| Compound | Symmetry | Case | Functional | Result |
|---|---|---|---|---|
| monoclinic HfO2 | - | La on the Hf site adjacent to an O vacancy, 3-coordinate O site, mean O–Hf bond length 2.08 Å, spin-only moments 0 μB (charge -1) and 1 μB (charge -2) | DD-r²SCAN | ΔQ in the one-dimensional configuration coordinate diagram (-1/-2) 2.15 amu^½ Å; peak atomic displacement for the -1/-2 charge-state pair 0.11 angstrom |
| β-Si3N4 | P63/m | Si on N's site next to a vacancy of N, on the N site with 3 Si neighbours at a mean 1.73 Å and the N site with 3 Si neighbours at a mean 1.74 Å, net spin 1 μB at charge +1 and 0 μB at charge 0, in a metastable form at charge +1 | DFT (r2SCAN) | ΔQ in the one-dimensional configuration coordinate diagram (+1/0) 1.66 amu^½ Å; peak atomic displacement for the +1/0 charge-state pair 0.16 angstrom |